| Formula | Symmetry | Case | Theory | Remark | Result |
|---|---|---|---|---|---|
| AcFBrI | - | S substituting for F in a sheet, 1 in 9 | SevenNet-0 (machine-learned potential) | - | substitution energy 4.14 eV |
| FeTeO3F | P21/c, No. 14 | (001)-oriented surface, 18.5 Å thick | r²SCAN | not the ground state | surface formation energy 1.30 J/m^2 |
| Au2Ag3 | Immm | - | PBEsol | - | V/N 16.7 Å³ per atom |
| Cs2PoBr6 | Fm-3m, No. 225 | - | PBEsol | - | calculated widest DOS gap near the Fermi level EF 2.456 eV; calculated energy separation between the highest filled and lowest empty states 2.456 eV |
| InNbS2 | P-6m2, No. 187 | (11-20)-oriented surface, 8.2 Å thick | HSE06 | - | near-Fermi-level density of states (DOS, window half-width ≈ 0.2 eV) 0.325 states/eV per atom |
| USrSe2O8 | P-1, No. 2 | neutral oxygen monovacancy (site 3 of 8), simulation box of 24 atoms | DSH | doubtful | calculated widest DOS gap near the Fermi level EF 3.986 eV |
| TaGe2 | P6222 | (11-20) surface, 6.6 Å film | HSE06 | - | WF 4.17 eV |
| MgCa4Te5 | R-3m, No. 166 | (11-20)-oriented surface, 4.4 Å thick | HSE06 | - | electron affinity 2.44 eV |